Simulation summary

When a molybdenum substitutional on silicon in SiO2 glass (⟨…⟩ over sites) is calculated with HSE06 (remark: this method missed its lab check; a learned potential made the glass; HSE06 spreads holes too much in silica), the vertical defect level above E_v, charge state 0 to +1 is 2.01 eV, the E_CBM − ε_vert(0→+1) is 5.48 eV, the vertical defect level above E_v, charge state -1 to 0 is 4.07 eV and the E_CBM − ε_vert(-1→0) is 3.42 eV.